DFT results

ωB97M-V//PBE0-D3(BJ) predicts that the gas-phase reaction ZnCl(NEtMe) → ZnHCl + MeN=CHMe (remark: not checked against measurements) has a reaction enthalpy ΔH$_{r}$ at T = 298 K of 71.9 kJ mol⁻¹, a ΔG (298 K, 1 bar) of 28 kJ mol⁻¹, a ΔG (500 K, 1 bar) of -4 kJ mol⁻¹ and a ΔG (700 K, 1 bar) of -37 kJ mol⁻¹.
r2SCAN-D4//PBE0-D3(BJ) gives the gas-phase reaction Al(N(CH3)2)F2 → AlF2 + N(CH3)2 (remark: not checked against measurements) a reaction enthalpy Δ$_{r}$H at T = 298 K of 360.4 kJ mol⁻¹.
r2SCAN-D4//ωB97X-D3(BJ) predicts that gas-phase ligand exchange between AlH(CH$_{3}$)$_{2}$ and SiH$_{2}$Cl$_{2}$ to form AlH(CH$_{3}$)Cl and SiH$_{2}$ClCH$_{3}$ (remark: not checked against measurements) has an enthalpy change of the reaction at 298 K of -83.3 kJ mol⁻¹.
rev-vdW-DF2//PBE0-D3(BJ) predicts that the gas-phase reaction SiClF3 → SiF3 + Cl has a reaction enthalpy Δ$_{r}$H at T = 298 K of 469.0 kJ mol⁻¹.